{"compound": "ZrNCl", "system": "free-standing 2D crystal", "method": "DFT (PBEsol)", "ionisation energy [eV]": 6.5}
{"compound": "(11-20) Sr2AuN surface", "space_group": "No. 160", "system": "film 7.6 angstroms in thickness", "method": "DFT (PBEsol)", "ionisation energy [eV]": 2.0}
{"compound": "(110) Li2SiO3 surface", "space_group": "No. 36", "system": "film 9.3 angstroms in thickness", "method": "r2SCAN meta-GGA", "ionisation energy [eV]": 6.0}
{"compound": "(100) PdF4 surface", "space_group": "No. 43", "system": "film 13.8 angstroms in thickness", "method": "r2SCAN meta-GGA", "ionisation energy [eV]": 9.0}